OsBa2C2 (#164)
functional: DFT (r2SCAN)
mass density: 6.82 g/cc
formation energy ΔE_cp relative to the most competing phases: 27 meV atom⁻¹
cohesive energy: 5.55 eV/atom
density of states at the Fermi level: 0.11 per eV per atom

PdSe2I6 (#2)
functional: optB86b-vdW
mass density: 5.35 g/cc
formation energy ΔE_cp relative to the most competing phases: 44 meV atom⁻¹